Computed values

Within r2SCAN, SrTa2Nb2O6 (P4/mmm) is found to have a bulk modulus of 218 GPa.

Within r2SCAN, YScMg (P4/nmm) is found to have a calculated energy band gap of 0.00 eV.

RbZnInI4 (P21/m) was studied in r2SCAN+rVV10, where its average Bader volume per Rb atom equals 29.5 Å^3, its average Bader volume per Zn atom equals 15.2 Å^3, its average Bader volume per In atom equals 33.5 Å^3 and its average Bader volume per I atom equals 50.4 Å^3.

Within r2SCAN+rVV10 shifted to the HSE06 gap, Pa(PO4)F2 (Pmmn) is found to have a direct optical absorption onset E_onset at 1 μm⁻¹ of 5.53 eV, a calculated absorption edge offset above E_g of 0.32 eV, a direct optical absorption onset E_onset at 10 μm⁻¹ of 5.63 eV, a 589 nm absorption coefficient due to k-conserving transitions of 0.00 per μm and an ideal solar cell efficiency for a 0.5 μm thick absorber with direct absorption only of 0.0 %.